Calculated properties

[DFT-LDA] MnIrCoSn [F4̄3m, #216]: density of states within about 0.2 eV of the Fermi energy = 0.299 states/eV per atom, avg. Fermi velocity vF = 5.577 10⁵ m/s, spin polarization P close to the Fermi level = 74.44 %, maximum atom-resolved spin moment = 3.462 μB
[TPSS] HfAuZn4 [P6/mmm]: density of states within about 0.2 eV of the Fermi energy = 0.354 states/eV per atom
[BEEF-vdW] EuRh2 [Fd-3m], -1.2% biaxial strain in the (001) plane: density of states within about 0.2 eV of the Fermi energy = 2.635 states/eV per atom, spin polarization P close to the Fermi level = 75.10 %, maximum atom-resolved spin moment = 6.508 μB, elastic strain energy = 2.936 meV per atom, ⟨σ∥⟩ (tension positive) = -1.983 GPa
[HSE12] RuCoPt₂Al₆ [P3m1, #156]: density of states within about 0.2 eV of the Fermi energy = 0.421 states/eV per atom
[GGA-PBEsol] Nb₅Cr [Cmmm, #65]: density of states within about 0.2 eV of the Fermi energy = 1.271 states/eV per atom
[rev-vdW-DF2+SOC] ZrMn2Zn3 [P4/mmm] (remark: not the ground state): density of states within about 0.2 eV of the Fermi energy = 0.591 states/eV per atom, maximum atom-resolved spin moment = 2.979 μB, largest single-atom μ_orb (magnitude) = 0.008 μB
[r²SCAN] AgAuSn₈ [C222, #21]: density of states within about 0.2 eV of the Fermi energy = 0.423 states/eV per atom
[HSE] Cu₆Pb [R3̄m, #166]: density of states within about 0.2 eV of the Fermi energy = 0.229 states/eV per atom, elastic tensor component C11 = 166.1 GPa, elastic tensor component C12 = 76.28 GPa, elastic tensor component C13 = 74.06 GPa, elastic tensor component C33 = 102.1 GPa, elastic tensor component C44 = 22.15 GPa
[v2-sregTM] gallium bismide [I4/m, #87] (remark: doubtful): density of states within about 0.2 eV of the Fermi energy = 0.492 states/eV per atom
[GGA-PBEsol] MoRh₃Al₂ [P4/mmm, #123], uniaxial ε_[001] = +1.5%, ε⊥ = 0 (remark: doubtful: the average over energy may be far from the value at the Fermi level itself, and can even change the other way): density of states within about 0.2 eV of the Fermi energy = 0.417 states/eV per atom
[r²SCAN] AuAl₈ [I4/mmm, #139], +0.75% (100) biaxial strain: density of states within about 0.2 eV of the Fermi energy = 0.309 states/eV per atom, elastic strain energy = 1.050 meV per atom, ⟨σ∥⟩ (tension positive) = 1.400 GPa
[r²SCAN-L] Ta₄Nb₃ [P6/mmm, #191], at the lattice parameters of Ta₄V₃: density of states within about 0.2 eV of the Fermi energy = 0.818 states/eV per atom
[r²SCAN] Fe6BGe2 [P-62m]: density of states within about 0.2 eV of the Fermi energy = 0.440 states/eV per atom, spin polarization P close to the Fermi level = -69.22 %, G_VRH = 84.56 GPa, VRH-averaged elastic modulus E = 219.1 GPa, elastic tensor component C11 = 278.7 GPa, elastic tensor component C12 = 125.7 GPa
[r²SCAN+SOC] Fe₂NiPd [P4/mmm, #123]: density of states within about 0.2 eV of the Fermi energy = 0.573 states/eV per atom, maximum atom-resolved spin moment = 3.025 μB, largest single-atom μ_orb (magnitude) = 0.049 μB
[r²SCAN] NiCu₅Sn₂ [Pmm2, #25], at the lattice parameters of AgCu₅Sn₂: density of states within about 0.2 eV of the Fermi energy = 0.378 states/eV per atom
[GGA-PBEsol] NbW₅Mo [Fmm2, #42], +0.75% (001) biaxial strain: density of states within about 0.2 eV of the Fermi energy = 0.428 states/eV per atom, elastic strain energy = 2.743 meV per atom, ⟨σ∥⟩ (tension positive) = 3.648 GPa
[HSE06+D3(BJ)] HfTi₂Te₆ [P3̄1m, #162], +1.2% (0001) biaxial strain (remark: doubtful: the average over energy may be far from the value at the Fermi level itself, and can even change the other way): density of states within about 0.2 eV of the Fermi energy = 0.227 states/eV per atom
[r²SCAN] monoclinic NbTe2 [C2/m], +1.5% biaxial strain in the (010) plane: density of states within about 0.2 eV of the Fermi energy = 0.421 states/eV per atom, elastic strain energy = 2.386 meV per atom, ⟨σ∥⟩ (tension positive) = 0.992 GPa
[HSE] Hg₂ZnSb₂ [P3m1, #156], (0001) biaxial strain, ε∥ = +1%, ε⊥ = 0: density of states within about 0.2 eV of the Fermi energy = 0.325 states/eV per atom
[vdW-DF-cx] ScRhPtSn [I4̄m2, #119], +1.5% (110) biaxial strain: density of states within about 0.2 eV of the Fermi energy = 0.457 states/eV per atom, avg. Fermi velocity vF = 2.708 10⁵ m/s
[GGA-PBEsol] FeCoMnNi [P2/m, #10] (remark: not the ground state): density of states within about 0.2 eV of the Fermi energy = 1.401 states/eV per atom, avg. Fermi velocity vF = 2.322 10⁵ m/s, spin polarization P close to the Fermi level = 40.70 %, maximum atom-resolved spin moment = 2.017 μB
[TASK] ZrIrNiSn [R3m, #160], uniaxial ε_[112̄0] = +2.4%, ε⊥ = 0: density of states within about 0.2 eV of the Fermi energy = 0.656 states/eV per atom, avg. Fermi velocity vF = 3.576 10⁵ m/s
[MS0] Ga2As2Se3Te3 [P2/m], +0.5% uniaxial strain along [010]: density of states within about 0.2 eV of the Fermi energy = 0.346 states/eV per atom
[r²SCAN+rVV10] P2Br3I3 [P-6], at 3 GPa: density of states within about 0.2 eV of the Fermi energy = 0.923 states/eV per atom
[rMGGAC] Mg₅Pd₄Fe [P4/mmm, #123] (remark: doubtful): density of states within about 0.2 eV of the Fermi energy = 0.369 states/eV per atom
[r²SCAN] Ni3S [C2/m], +1.8% shear strain between [010] and [100]: density of states within about 0.2 eV of the Fermi energy = 0.925 states/eV per atom, elastic strain energy = 0.645 meV per atom, shear component of the stress tensor = 0.979 GPa
[HSE] Sc₆FeSe₂ [P6̄2m, #189]: density of states within about 0.2 eV of the Fermi energy = 0.535 states/eV per atom
[N12] Ti₂Ge₃ [C2/m, #12]: density of states within about 0.2 eV of the Fermi energy = 0.465 states/eV per atom
[r²SCAN] Ga₃SbAs₄ [P3m1, #156]: density of states within about 0.2 eV of the Fermi energy = 0.275 states/eV per atom
[TPSS] MnCoPtAl [F4̄3m, #216], +0.5% (110) biaxial strain: density of states within about 0.2 eV of the Fermi energy = 0.211 states/eV per atom, avg. Fermi velocity vF = 7.650 10⁵ m/s, spin polarization P close to the Fermi level = 91.68 %, maximum atom-resolved spin moment = 3.465 μB
[vdW-DF2] SrAgAl [P6̄2m, #189], at the lattice parameters of SrAgIn: density of states within about 0.2 eV of the Fermi energy = 0.671 states/eV per atom
[MGGAC] niobium monoarsenide [Pnma, #62], at the lattice parameters of MoAs: density of states within about 0.2 eV of the Fermi energy = 0.356 states/eV per atom